Calculated properties

Calculations on NiZn2O4 (001) [P4122] (non-spin-polarized) with DFT-r2SCAN (remark: may be polar) yield a surface energy of 1.44 J m-2.